r2SCAN run on CaAgBi (#186) finished: shear modulus = 26 GPa, Young's modulus = 67 GPa
r2SCAN run on Sr₂OsO₅ (#15) finished: density = 6.41 g/cm³, cohesive energy = 5.46 eV/atom
r2SCAN run on LaNi₄CuSb₃ (#63) finished: energy of formation = -0.40 eV per atom
r2SCAN+rVV10 run on Mn₃Se₄ (#227) finished: density = 5.22 g/cm³, energy above competing phases = 34 meV/atom, cohesive energy = 3.82 eV/atom, states at Fermi level = 0.44 per eV per atom